Simulation summary

A surface Cl atom (bonded to 2 Hf; 0.5 Å below the surface's top heavy atom; one of 6 alike) of chlorinated monoclinic HfO2(-111), with 2.3 terminal Cl and 6.9 bridging Cl per nm² was studied in r2SCAN+rVV10, where its distance from Cl to its nearest bonded Hf neighbour equals 2.56 Å and its largest bond length d(Cl–Hf) equals 2.70 Å.